Simulation summary

compound & symmetry & system & functional & remark & axial ⁴⁷Ti hyperfine coupling b (A∥ = a + 2b) [MHz] \\
\hline
magnesium oxide (MgO) & Fm$\bar{3}$m & B dopant on a Mg site complexed with a Ti dopant on a Mg site, charge +1, spin 1, about C1 symmetry, nucleus: Ti with 6 O at 2.08 to 2.25 Å, part of the defect and with the most spin & r2SCAN on HSE06 geometries & transition-metal guests' couplings missed their lab check; the orbital term is left out, and may be large; in a test radical the isotropic part was over 25% off the all-electron value & -7.11 \\
m-zirconia & - & C dopant on an O site complexed with a Ti dopant on a Zr site, charge +1, spin 1/2, on the O site with 3 Zr at a mean 2.09 Å, about C1 symmetry, nucleus: Ti with 1 C at 1.97 Å and 6 O at 1.98 to 2.28 Å, part of the defect, 1.97 Å from the atom with the most spin & r2SCAN on HSE06 geometries & transition-metal guests' couplings missed their lab check; this charge is never the stable one; the orbital term is left out, and may be large; in a test radical the isotropic part was over 25% off the all-electron value & 2.43 \\